Within HSE06 hybrid DFT, Ba<sub>2</sub>SrSTeSe (Pm) (remark: doubtful: it includes the strain energy of another functional's geometry) is found to have a mixing enthalpy with respect to P2/m Ba<sub>3</sub>STeSe and P2/m Sr<sub>3</sub>STeSe of 6.537 meV atom⁻¹.